First-principles data

Y4Hf3O12 (space group No. 2) was studied in HSE06, where its calculated band gap equals 5.9 eV.
SrAs2F8 (space group C2/m) was studied in r²SCAN0, where its calculated band gap equals 7.7 eV.
Within PBEsol, Pt6CoAl2 (space group No. 69) is found to have a calculated band gap of 0.0 eV.
Within r2SCAN, a sheet of CoTeBr (space group Pmmn) (2 layers) is found to have a calculated band gap of 0.0 eV.
Within HISS, a thin film exposing the (110) face of MgF2 (magnesium fluoride) (about 10 Å thick, with Cl for the outermost F) is found to have a calculated band gap of 5.0 eV.
Within HSE06, a thin film exposing the (11-20) face of K2CuCoH6 (about 11 Å thick (on the ordered crystal's own axes)) is found to have a calculated band gap of 2.2 eV.
CdHgS2 (space group R3m) was studied in r2SCAN, where its calculated band gap equals 0.5 eV.
Zn2SiGeP4 (space group Pm) was studied in TASK, where its calculated band gap equals 0.0 eV.
Zr2MoAu (110) (space group No. 123) (9.6 Å film) was studied in HSE03+SOC, where its calculated band gap equals 0.0 eV.
Within TM, TiAl3N4 (100) (space group No. 139) (8.2 Å film) is found to have a calculated band gap of 0.0 eV.
Within HSE06, Sr2AsI (space group R-3m) is found to have a calculated band gap of 2.2 eV.
Within optB86b-vdW, the (110) surface of ZnPo (space group F-43m) (11.1 Å film) is found to have a calculated band gap of 0.6 eV.
A nanosheet of Ti3Se2 (space group No. 139) (1 layer) was studied in HSE06+D3(BJ), where its calculated band gap equals 0.0 eV.
TaV2WTe8 (space group No. 44) was studied in rVV10, where its calculated band gap equals 0.0 eV.
Within HSE06, AuCu2Sn4 (space group R-3m) is found to have a calculated band gap of 0.0 eV.
Within r2SCAN, Mg4Ag3Al (space group P4/mmm) is found to have a calculated band gap of 0.0 eV.
Within PBEsol, Li4OCl2 (space group No. 139) is found to have a calculated band gap of 5.0 eV.
BeCd3Te3Se (space group No. 160) was studied in HSE06, where its calculated band gap equals 1.9 eV.
A (100) film of Au4Ag5In (about 7 Å thick (on the ordered crystal's own axes), with Pt for the outermost Ag) was studied in HSE06, where its calculated band gap equals 0.0 eV.
Within r²SCAN+SOC, ZrCuGa (space group No. 62) is found to have a calculated band gap of 0.0 eV.
ScAgTe2 (space group No. 113) was studied in HSE06, where its calculated band gap equals 1.0 eV.
ZrCo2Ni4 (space group No. 139) was studied in HSE06, where its calculated band gap equals 0.0 eV.
Within PBEsol+DMFT, the (001) surface of MgRuO4 (space group P2/c) (5.0 Å film) is found to have a calculated band gap of 0.0 eV.
Within BEEF-vdW, LaBiO3 (100) (space group No. 62) (6.5 Å film) is found to have a calculated band gap of 2.5 eV.